{"compound": "amorphous SiO2 with 4.1 OH per nm²", "system": "band of the umbrella of CH3 bonded to Si (one mode per cell) at the reacting site after the step O-H* + SiMe2(NMe2)2 → O-SiMe(NMe2)2* + CH4, 1.5 nm² cell", "method": "rev-vdW-DF2", "remark": "not checked against measurements; one small patch, and a learned potential made the glass; the product may have lower forms", "infrared intensity (per cell, field normal to the surface) [km/mol]": 17}
{"compound": "diffusion of the Co vacancy along the coincidence interface of B20 CoSi(001) with N-terminated TiN(111)", "system": "matched at 6:15 surface cells, rotated by 0°, TiN strained by 1.5% and -2.4%", "method": "r2SCAN", "remark": "this method missed its lab check; an idealized interface; the host has moments that may be an artifact; not relaxed in its magnetic state; the interface was relaxed in a higher electronic state", "segregation energy from the same defect in bulk CoSi (negative if bound) [eV]": -0.76}
{"compound": "gas-phase dissociative ionization e⁻ + IrCp(SMe2) → Ir(SMe2)⁺ + Cp + 2 e⁻", "method": "B2GP-PLYP-D3(BJ)//ωB97X-D3(BJ)", "remark": "not checked against measurements; a ground state's spin is unsure", "thermochemical threshold energy at 0 K [eV]": 10.68}
{"compound": "aqueous-phase hydrolysis of the In-As linkage by H₃O⁺ in the InCl₂(H₂O)-AsH₂ cluster representing InAs", "system": "hydrolysis reaction, 3 additional explicit waters, etchant concentration 1 mol/L", "method": "PBE0-D3(BJ)/SMD//B3LYP-D4", "remark": "this method missed its lab check; the metal has fewer neighbors than in many solids, so may react far more easily than its film; the metal may hold too few waters; ωB97M-V's barriers on metals are below measured ones", "Gibbs energy barrier at 25 °C (largest rise from the reactants or any minimum reached first) [kJ/mol]": 64.3, "log10 of the Eyring rate per bond in s⁻¹ (25 °C, 1 mol/L of etchant)": 1.5}
{"compound": "the gas-phase dissociative electron attachment e⁻ + SiEt2Cl → SiEt2⁻ + Cl", "method": "r2SCAN-D4//ωB97X-D3(BJ)", "remark": "not checked against measurements", "thermochemical threshold energy at 0 K [eV]": 3.35}
{"compound": "baddeleyite (ZrO₂)", "system": "point defect As_O, charge 0, spin 1/2, on the O site with 3 Zr at a mean 2.09 Å, about C1 symmetry, nucleus: O with 3 Zr at 2.08 to 2.23 Å, 2.6 Å from the atom with the most spin", "method": "HSE06", "remark": "this charge is never the stable one", "isotropic ¹⁷O hyperfine coupling a [MHz]": -17.4, "axial ¹⁷O hyperfine coupling b (A∥ = a + 2b) [MHz]": -6.78, "quadrupole coupling eQVzz/h of ¹⁷O [MHz]": -1.31, "field-gradient asymmetry η": 0.85, "net spin on the atom (in its Voronoi cell) [electrons]": 0.044, "net s spin on the atom (in its PAW sphere) [electrons]": 0.002}
{"compound": "a-InGaZnO (In:Ga:Zn = 10:1:1)", "system": "O atom (bonded to 4 In at 2.05 to 2.30 Å), quenched sample no. 4, free of defects", "method": "LAK on r2SCAN geometries", "remark": "such values missed their lab check; a learned potential made the glass", "quadrupole coupling C_Q of ¹⁷O [MHz]": 1.72}
{"compound": "gaseous ZnEt2", "system": "name: diethylzinc (DEZ)", "method": "ωB97M-V//ωB97X-D3(BJ)", "remark": "not checked against measurements", "adiabatic ionization energy [eV]": 8.19}
{"compound": "second transition state in the aqueous cleavage of the Ge-H bond of GeH(GeH3)2-H (a cluster model of germanium) by OH⁻", "system": "3 further explicit waters, etchant at 1 mol/L, direct path with no adduct; at this point: H transfer", "method": "ωB97M-V/SMD//B3LYP-D4", "intrinsic atomic orbital charge on the central Ge [e]": 0.57, "intrinsic atomic orbital charge on the leaving H [e]": -0.47}
{"compound": "C", "space_group": "Fd3̄m, #227", "system": "N_C-Si_C, charge-state-specific ground-state geometry", "method": "DD-r2SCAN", "relaxation volume (charge -1, Fermi level at the valence band top) [Å³]": 10.5, "relaxation volume (charge -1, Fermi level at the conduction band bottom) [Å³]": 9.6, "slope of the formation energy with tensile biaxial strain in the (001) plane (charge -1, Fermi level at the valence band top, minimum over orientations) [meV/%]": -674, "slope of the formation energy with tensile biaxial strain in the (001) plane (charge -1, Fermi level at the valence band top, maximum over orientations) [meV/%]": -292, "slope of the formation energy with tensile strain under uniaxial stress along [110] (charge -1, Fermi level at the valence band top, minimum over orientations) [meV/%]": -464, "slope of the formation energy with tensile strain under uniaxial stress along [110] (charge -1, Fermi level at the valence band top, maximum over orientations) [meV/%]": -92}
{"compound": "O-site vacancy in amorphous quaternary In–Ga–Zn–O, In:Ga:Zn = 5:1:3", "system": "simulation cell of 168 atoms, sample ID 3", "method": "HSE06 (relaxed in HSE06)", "remark": "a learned potential made the glass; not checked against measurements; the RPA puts such levels lower in energy", "transition level below conduction band (+2/0, between each charge's most stable site) [eV]": -0.59}
{"compound": "interstitial C at the coincidence interface of B20 CoSi(001) with Ta-terminated WC-type TaN(0001)", "system": "one solute atom per 1.54 nm², matched at 8:21 surface cells, rotated by 0°, TaN strained by -0.5% and -1.5%", "method": "RPBE", "remark": "the same calculation in r2SCAN missed its lab check; an idealized interface, with no sites tried inside the TaN; the interface was relaxed in a higher electronic state; a lower, rearranged form isn't counted; the host has moments that may be an artifact; the conductor would break within itself first", "Rice-Wang change in the work of separation per solute atom (negative if embrittling) (solute on the TaN fracture surface) [eV]": -0.93}
{"compound": "diamond cubic Si", "system": "point defect Nbᵢ, charge 0, spin 1/2, about C3v symmetry, nucleus: Nb with 10 Si at 2.45 to 2.81 Å, part of the defect and with the most spin", "method": "r2SCAN on HSE06 geometries", "remark": "sensitive to the k-mesh", "net spin on the atom (in its Voronoi cell) [electrons]": 0.368}
{"compound": "clean (110) facet of W", "system": "reaction [C4H10O3P]H* + Hf(OtBu)4 → [C4H10O3P]Hf(OtBu)3* + tBuOH (Hf(OtBu)4 = tetrakis(tert-butoxo)hafnium) at a full inhibitor layer of butylphosphonic acid (bound by BuPO3H2 → PC4H10O3* + ½ H2; 5.4 per nm²), 1.48 nm² supercell, gas pressure 10 Pa", "method": "transition-state theory on rev-vdW-DF2//r2SCAN+rVV10", "remark": "not checked against measurements; a lower path may exist; from a constrained structure, not a true saddle; with estimated vibrations", "Arrhenius activation energy of the reaction from the adsorbed state (250 °C) [eV]": 6.33, "log10 of the rate constant of the reaction from the adsorbed state in s⁻¹ (250 °C)": -51.2, "log10 of the reaction probability per collision (250 °C)": -66.1}
{"compound": "gas-phase dissociative electron attachment e⁻ + ReO(OMe) → ReO + OCH3⁻", "method": "CCSD(T)//ωB97X-D3(BJ)", "remark": "not checked against measurements; some of this molecule's thresholds have a large triples correction; a ground state's spin is unsure; lacks the spin-orbit correction", "thermochemical threshold energy at 0 K [eV]": 3.09}
{"compound": "a-InGaZnO (In:Ga:Zn = 4:1:1)", "system": "O atom (bonded to 2 In and 2 Ga; 3.64 Å from the defect) at interstitial H (charge -1; as H on metal; nearest metals Zn at 1.6 Å, In at 1.8 Å, In at 3.0 Å, Ga at 3.2 Å and In at 3.2 Å)", "method": "LAK on r2SCAN geometries", "remark": "such values missed their lab check; a learned potential made the glass; usually not the lowest form at this charge", "quadrupole coupling C_Q of ¹⁷O [MHz]": -2.37}
{"compound": "the gas-phase oxygen transfer Pt(CH3)2(cod) + N2O → PtO(CH3)2(cod) + N2", "system": "cod: 1,5-cyclooctadiene", "method": "PBE0-D3(BJ)//ωB97X-D3(BJ)", "remark": "the same calculation in ωB97M-V missed its lab check on activation energies", "activation enthalpy at 298 K (from separated reactants, singlet path) [kJ/mol]": 214.6}
{"compound": "gas-phase H₂O activation by PtCl₂(CO) through oxidative addition to yield PtH(OH)Cl₂(CO)", "method": "transition-state theory with Eckart tunneling on PW6B95-D3(BJ)//ωB97X-D3(BJ)", "remark": "the same calculation in ωB97M-V missed its lab check on rates; may be far slower at low pressure; the pair may be trapped as a complex", "log10 of the rate constant in cm³ molecule⁻¹ s⁻¹ (100 °C, high-pressure limit)": -26.4, "log10 of the rate constant in cm³ molecule⁻¹ s⁻¹ (200 °C, high-pressure limit)": -23.7, "log10 of the rate constant in cm³ molecule⁻¹ s⁻¹ (300 °C, high-pressure limit)": -21.8, "log10 of the rate constant in cm³ molecule⁻¹ s⁻¹ (400 °C, high-pressure limit)": -20.5}
{"compound": "SiH₃SiH₂/Ir(111) with 1.9 acac nm⁻² preadsorbed", "system": "1.61 nm² cell, acac: acetylacetonate", "method": "rev-vdW-DF2", "remark": "this method missed its lab check on clean surfaces; an adsorbed state may be short-lived; only a state on top of the layer, and a chemisorbed one may have been missed", "formation energy (against SiH4(g) and H2(g)) [eV]": 1.41}
{"compound": "cleavage of AlH(CH₃)₂* into AlH(CH₃)* and CH₃* on the aluminum-terminated (001) face of theta-CuAl₂ already bearing 6.8 adsorbed CH₃ per square nanometer", "system": "1.46 nm² of surface per periodic cell", "method": "RPBE//rev-vdW-DF2", "remark": "the saddle has no imaginary mode on a rigid slab; the surface itself rearranges; the layer rearranges into a higher form than its reference, and a lower one may exist", "energy of the transition state relative to the gas-phase reactant [eV]": 1.20, "energy of the transition state less that on the clean surface, both relative to the gas [eV]": 1.89}
{"compound": "nitrogen-on-oxygen substitutional defect in amorphous indium-gallium-zinc oxide (In:Ga:Zn molar ratio of 3:1:1)", "system": "O site originally coordinated by two Zn at 2.00 and 2.06 Å and two In at 2.12 and 2.21 Å", "method": "DD-PBE0", "remark": "a learned potential made the glass; not checked against measurements, and a related check on crystals missed; a single hole may be bound too weakly; one site in one model", "transition level below conduction band (+1/0) [eV]": 0.78, "transition level below conduction band (0/-1) [eV]": 1.03, "transition level above valence band (+1/0) [eV]": 2.12, "transition level above valence band (0/-1) [eV]": 1.87}
{"compound": "gaseous ZrF2(OH)", "system": "name: difluoro(hydroxo)zirconium", "method": "ωB97M-V//ωB97X-D3(BJ)", "remark": "not checked against measurements", "vertical ionization energy [eV]": 7.56, "adiabatic ionization energy [eV]": 7.31, "vertical electron affinity [eV]": 0.63, "adiabatic electron affinity [eV]": 0.72, "anion vertical detachment energy [eV]": 1.01}
{"compound": "ZnGaInO₄", "space_group": "P2/m, #10", "system": "N_O-Si_Ga, Ga and Zn ordered in rows, charge +1, spin 1/2, on the O site with 2 Ga and 2 Zn at a mean 2.03 Å, about C1 symmetry, nucleus: Zn with 4 O at 1.94 to 1.98 Å, 2.59 Å from the atom with the most spin", "method": "PBEsol on HSE06 geometries", "remark": "the isotropic part lacks core polarization", "isotropic ⁶⁷Zn hyperfine coupling a [MHz]": -11.0, "axial ⁶⁷Zn hyperfine coupling b (A∥ = a + 2b) [MHz]": 2.46}
{"compound": "the gas-phase reaction YCl3 → YCl2 + Cl", "method": "CCSD(T)//PBE0-D3(BJ)", "remark": "not checked against measurements", "bond dissociation enthalpy at 298 K [kJ/mol]": 510.8}
{"compound": "Al(110) surface carrying 6.7 adsorbed sulfur atoms per nm², with no termination before adsorption", "system": "simulation cell with a 0.90 nm² cross-section parallel to the surface", "method": "rev-vdW-DF2//r2SCAN+rVV10", "remark": "a rebuilt layer, which a real surface needn't reach; r2SCAN+rVV10 missed its lab check on level shifts", "work function [eV]": 4.48, "change in work function from the unmodified surface [eV]": 0.22}
{"compound": "non-crystalline Si₃N₄ functionalized with NH₂ at 4.3 groups/nm² and NH at 4.3 groups/nm²", "system": "Cl atom (no bond to the surface; accepting 3 H bonds from N) of reacted HCl (split into Cl (with no bond to the surface) and H (on N)), adsorbed at an areal density of 0.86/nm²", "method": "PBEsol ΔSCF on r2SCAN+rVV10 geometries", "remark": "not checked against measurements; one small patch, and a learned potential made the glass; the surface is metastable, as it has a lower form; other products may be lower", "core-level Cl 2p3/2 binding-energy shift (relative to Cl bonded to H in gaseous HCl) [eV]": -6.38}
{"compound": "initially bare wurtzite ZnO(10-10), after replacing 4.5 O per nm² by 2 Cl each", "system": "1.34 nm² cell", "method": "RPBE//r2SCAN+rVV10", "remark": "a rebuilt layer, which a real surface needn't reach", "shift of the vacuum level from the unmodified surface (against the potential deep in the slab) [eV]": 0.74}
{"compound": "Si dangling bond (two O neighbors and one Si neighbor) near the interface between SiO₂ and Si₀.₇₅Ge₀.₂₅(110) pseudomorphically strained to Si", "system": "1.4 Å into the amorphous SiO2 from interface 1, total charge +1, reaction: Si-H + H on an anion → bare Si + H2", "method": "HSE06", "remark": "one path at one site in one model; this method missed its lab check", "forward barrier [eV]": 0.44, "reverse barrier [eV]": 0.33, "reaction energy (final less initial state) [eV]": 0.11}
{"compound": "3C-SiC", "space_group": "F-43m", "system": "interstitial Zn, charge +2", "method": "r2SCAN", "distance from Zn to C (the 4 nearest C) [Å]": 1.95, "stretching force constant between Zn and C (the 4 nearest C) [eV/Å²]": 11.0, "distance from Zn to Si (the 6 nearest Si) [Å]": 2.35, "stretching force constant between Zn and Si (the 6 nearest Si) [eV/Å²]": 7.6}
{"compound": "bare Ru(0001)", "system": "RuO4 adsorbed on a full inhibitor layer of hexanethiol (bound by HexSH → C6H13S* + ½ H2; 5.7 per nm²), less one molecule per cell,, 1.57 nm² cell", "method": "rev-vdW-DF2//r2SCAN+rVV10", "remark": "not checked against measurements", "molecular adsorption energy (negative if bound) [eV]": -3.62}
{"compound": "aqueous-phase hydrolysis of the Ga-As linkage by H₃O⁺ in the Ga(OH)₂(H₂O)-AsH₂ cluster representing GaAs", "system": "hydrolysis reaction, 4 additional explicit waters, etchant concentration 1 mol/L", "method": "PBE0-D3(BJ)/SMD//B3LYP-D4", "remark": "this method missed its lab check; no saddle was found, so a constrained structure stands in for it; in ωB97M-V/SMD it lies below a neighboring minimum, so is no barrier from that side; includes the metal's uptake of water; the metal may hold too few waters", "Gibbs energy of the second transition state relative to the separated reactants (Ga-As breaks, 25 °C) [kJ/mol]": 5.5}
{"compound": "wurtzite-structure AlN with 4.17% of its cation sites occupied by Fe", "system": "fully relaxed, single Al₄₆Fe₂N₄₈ SQS, single domain", "method": "PBEsol", "remark": "the same calculation in r2SCAN+rVV10 missed its lab check", "piezoelectric constant d33 [pm/V]": 6.0, "piezoelectric constant d31 [pm/V]": -2.5, "piezoelectric constant d15 [pm/V]": -3.0, "piezoelectric constant d33,f of a clamped film (along c) [pm/V]": 4.45}